Simulation summary

Task: estimate the HSE06 result for the Cl_O defect in amorphous InGaZnO$_4$ with a low mass density of 4.75 g cm⁻³ (averaged over sites, E$_F$ = CBM, ½Cl$_2$ and ½O$_2$ references) (remark: a learned potential made the glass; not checked against measurements).
Answer: defect formation energy E^f[X^q] for q = +1 1.62 eV

Task: estimate the r²SCAN+rVV10//rev-vdW-DF2 result for P2 on the (111) surface of iridium (remark: the same calculation in rev-vdW-DF2 missed its lab check).
Answer: ΔE$_f$ [PH$_3$(g)/H$_2$(g) reference] -3.80 eV

Task: estimate the optB88-vdW//rev-vdW-DF2 result for AlBrI$_3$ on Al-terminated Al$_3$Ta(110) (remark: the same calculation in rev-vdW-DF2 missed its lab check; a bond is so stretched that an adsorbate may be little more than its pieces; some starts fell apart, so it may be short-lived).
Answer: formation energy (reference phases: Al(s), HBr(g), HI(g), H$_2$(g)) -6.74 eV

Task: estimate the RPBE//rev-vdW-DF2 result for adsorbed Ru(c-C(CH$_2$CH$_2$)CHCHCHCHCH)(CH$_2$CHCHCH$_2$) on Ru(10-15) (remark: the same calculation in rev-vdW-DF2 missed its lab check; a bond is so stretched that an adsorbate may be little more than its pieces; some starts fell apart, so it may be short-lived).
Answer: ΔE$_f$ (vs. Ru(s), CH$_4$(g), H$_2$(g)) 12.38 eV

Task: estimate the r²SCAN result for O-site N in amorphous Ga-Zn mixed oxide ([Ga]:[Zn] = 5:1) (O site originally coordinated by three Ga at 1.82, 1.84 and 1.95 Å, Fermi level at the CBM, relative to ½N$_2$ and ½O$_2$) (remark: a learned potential made the glass; not checked against measurements, and a related check on crystals missed; one site in one model; may include the glass's own relaxation; includes a lasting rearrangement of the glass).
Answer: defect formation energy E^f[X^q] for q = +1 4.70 eV

Task: estimate the HSE06 result for an H at an O vacancy site in amorphous In Ga oxide with In and Ga in the atomic ratio 1:1 (averaged over sites, E$_F$ = CBM, ½O$_2$ and ½H$_2$ references) (remark: a learned potential made the glass; not checked against measurements).
Answer: defect formation energy E^f[X^q] for q = +1 3.24 eV

Q: What does optB88-vdW//rev-vdW-DF2 give for Al(Me-amd) adsorbed on Rh(111) (Me-amd: N,N'-dimethylacetamidinate) (remark: the same calculation in rev-vdW-DF2 missed its lab check)?
A: The formation energy (reference phases: Al(s), CH$_4$(g), NH$_3$(g), H$_2$(g)) is 1.08 eV.

Task: estimate the r²SCAN+rVV10//rev-vdW-DF2 result for W(OH) adsorbed on W(110) (remark: the same calculation in rev-vdW-DF2 missed its lab check).
Answer: ΔE$_f$ (vs. W(s), H$_2$O(g), H$_2$(g)) -0.23 eV

Q: What does rev-vdW-DF2 give for CH$_3$C(CH)OH on the (110) surface of molybdenum (remark: this method missed its lab check)?
A: The formation energy referenced to gas-phase CH$_4$, H$_2$O and H$_2$ is 1.59 eV.

Task: estimate the optB88-vdW//rev-vdW-DF2 result for Sc(CH3C(O)CHC(CH2)O)(acac)2 adsorbed on Sc/Si-terminated ScSi(010) (axes c < a < b) (acac: acetylacetonate) (remark: the same calculation in rev-vdW-DF2 missed its lab check; the program warned about an electronic state).
Answer: formation energy (reference phases: Sc(s), CH$_4$(g), H$_2$O(g), H$_2$(g)) 3.58 eV

Q: What does rev-vdW-DF2 give for the cyclic surface species cyclo[C(CCH)CCHCHCH] on the mixed nickel/silicon-terminated NiSi(111) face (remark: this method missed its lab check)?
A: The ΔE$_f$ [CH$_4$(g)/H$_2$(g) reference] is 7.76 eV.

Task: estimate the optB88-vdW//rev-vdW-DF2 result for Si(CH$_3$)(N(C(CH$_3$)(NCH$_3$))(CH$_3$))/Cu(111) (remark: the same calculation in rev-vdW-DF2 missed its lab check).
Answer: formation energy relative to CH$_4$(g), NH$_3$(g), SiH$_4$(g) and H$_2$(g) 3.42 eV

Task: estimate the r²SCAN+rVV10//rev-vdW-DF2 result for the cyclic surface species cyclo[C(CCH)CHCHCHCH] on the mixed aluminum/cobalt-terminated CoAl(110) face (remark: the same calculation in rev-vdW-DF2 missed its lab check; the slab's lower magnetic state isn't used).
Answer: ΔE$_f$ [CH$_4$(g)/H$_2$(g) reference] 7.61 eV

Task: estimate the optB88-vdW//rev-vdW-DF2 result for Ru(CH3NC(CH3)NCH2)(Me-amd)(CO)2 adsorbed on Ru/Si-terminated CsCl-type RuSi(110) (Me-amd: N,N'-dimethylacetamidinate) (remark: the same calculation in rev-vdW-DF2 missed its lab check; some starts fell apart, so it may be short-lived).
Answer: formation energy relative to Ru(s), CH$_4$(g), NH$_3$(g), H$_2$O(g) and H$_2$(g) 10.13 eV

Q: What does optB88-vdW//rev-vdW-DF2 give for SiClI2 adsorbed on Si/Ti-terminated C54-TiSi2(131) (axes a < b < c) (remark: the same calculation in rev-vdW-DF2 missed its lab check; some starts fell apart, so it may be short-lived)?
A: The formation energy relative to HCl(g), SiH$_4$(g), HI(g) and H$_2$(g) is -4.88 eV.

Q: What does optB88-vdW//rev-vdW-DF2 give for acac adsorbed on Co/Si-terminated CoSi(100) (acac: acetylacetonate) (remark: the same calculation in rev-vdW-DF2 missed its lab check)?
A: The formation energy referenced to gas-phase CH$_4$, H$_2$O and H$_2$ is 3.46 eV.